Formula & Space group & System & Method & Remark & Result & experiment \\
\hline
Pu2C3-type Y$_2$C$_3$ & - & biaxially strained by +0.75% in the (001) plane & SevenNet-0 (machine-learned potential) & - & mean atomic volume 14.3 Å³ per atom & - \\
HfTi$_2$Nb$_2$N$_5$ (hafnium titanium niobium nitride) & R3m, #160 & +1% [0001] uniaxial strain & DFT-PBE & doubtful & DOS within ~0.2 eV of E$_F$ 0.389 states/eV per atom & - \\
MgZnO$_2$ (magnesium zinc oxide) & P3m1, #156 & - & rigid-ion Morse (force field) & - & ΔE relative to Fmm2 -20.76 meV/atom & - \\
InB$_3$N$_3$P & Pmm2, #25 & - & SCAN & doubtful & effective mass of electrons 0.60 m_0 & - \\
CdHg$_3$SeTe$_3$ & Pmm2, #25 & - & DFT-PBEsol & - & mass per unit volume 7.400 g/cm3; nearest-neighbor distance averaged over all atoms 2.742 angstrom; a-axis length 4.539 angstrom; lattice constant b 9.082 angstrom; cell length c 6.401 angstrom; average Hg-site bond length (4 nearest neighbors) 2.790 angstrom & - \\
RuCo$_2$IrSi$_8$ (ruthenium cobalt iridium silicide) & R3m, #160 & - & WC & doubtful: it includes the strain energy of another functional's geometry & ΔE$_f$ -0.47 eV per atom & - \\
anti-CdCl2-type Cs$_2$O & - & - & DFT-r2SCAN & - & effective mass of electrons 0.38 m_0 & - \\
HfZrGeSiO$_8$ & P-1, #2 & - & PET-MAD-S 1.6 (machine-learned potential) & - & frequency of the lowest Γ-point optical mode (negative values denote imaginary frequencies) 80.45 1/cm & - \\
Ca$_3$MnO$_4$ (calcium manganese oxide) & C2/m, #12 & biaxially strained by +1% in the (010) plane & rigid-ion Morse (force field) & - & strain energy E$_s$ 1.731 meV/atom; average in-plane stress (σ$_{xx}$ + σ$_{yy}$)/2 (tensile > 0) 2.126 GPa & - \\
GaAl$_6$As$_5$Sb$_2$ & R3m, #160 & biaxially strained by +1.6% in the (0001) plane & DFT-r2SCAN & - & calculated E$_g$^dir 0.449 eV & - \\
SnGe$_2$N$_4$ & Imma, #74 & biaxially strained by +1.5% in the (001) plane & PET-MAD-S 1.6 (machine-learned potential) & - & strain energy E$_s$ 5.336 meV/atom; average in-plane stress (σ$_{xx}$ + σ$_{yy}$)/2 (tensile > 0) 5.074 GPa & - \\
NbP (niobium phosphide) & P-6m2, #187 & - & DFT-PBEsol & - & mass per unit volume 6.609 g/cm3; nearest-neighbor distance averaged over all atoms 2.523 angstrom; a-axis length 3.290 angstrom; cell length c 3.321 angstrom; average Nb-site bond length (6 nearest neighbors) 2.523 angstrom & NbP (β-NbP): density 6.48 g/cm³ \\